crystal & space group & functional & result \\
\hline
MnInF4 & P-1 & HSE06 & theoretical band gap 3.18 eV \\
NiVAsO6 & P-31c & r2SCAN+U & field gradient Vzz (O) 7.33 ×10²¹ V/m²; field gradient's asymmetry (O) 0.90; quadrupole coupling size (O) 4.54 MHz; highest NQR line (O) 1.22 MHz \\
MgHTe & C2/m & HSE06 & theoretical least direct gap 3.68 eV; theoretical band gap with spin-orbit coupling 3.39 eV; theoretical least direct gap with spin-orbit coupling 3.42 eV \\
Pb2SiS4 & P21/c & r²SCAN & distance to the next valence band 0.00 eV \\
Tl2AgMnCl6 & I4/m & HSE06 & theoretical band gap 0.00 eV \\
TbCuIn & P-62m & r²SCAN & mean interband ε2 from 800 to 2500 nm 34 \\
C9H10NO12Tb & P-1 & r2SCAN+rVV10 & hole mass (at 19° from c) 34 m_e \\
NdRhIn5 & P4/mmm & r²SCAN & elastic constant (C11) 141 GPa; elastic constant (C12) 39.3 GPa; elastic constant (C13) 48.0 GPa; elastic constant (C33) 137 GPa; elastic constant (C44) 39.0 GPa; elastic constant (C66) 38.6 GPa \\
hollandite-type KRu4O8 & - & r²SCAN & wavelength (dip in reflectance) 520 nm; reflectance (dip in reflectance) 17 % \\
CuSeS & P2/m & r²SCAN & interband ε2 (3 eV) 7.8; interband ε2 (5 eV) 6.1 \\
BaAu4Si & Cmcm & r²SCAN & volume 22.6 Å³/atom \\
VPd14Zn & P4/mmm & r²SCAN & volume 14.7 Å³/atom \\
LaPtZn2Ge & Imm2 & r²SCAN & formation energy -0.71 eV/atom \\
CaMnCoGe2 & I-4m2 & r²SCAN & elastic constant (C11) 145 GPa; elastic constant (C12) 17.5 GPa; elastic constant (C13) 51.6 GPa; elastic constant (C33) 152 GPa; elastic constant (C44) 58.8 GPa; elastic constant (C66) 51.8 GPa \\
HgPSeS2 & P-1 & r2SCAN+rVV10 & formation energy -0.26 eV/atom \\
NH4FeCl3 & P1 & r2SCAN+U+rVV10 shifted to the HSE06 gap & refractive index at long wavelengths 1.76; electronic permittivity 3.09; refractive index at 589 nm 1.79; birefringence at long wavelengths 0.035; birefringence at 589 nm 0.042; Abbe number 35 \\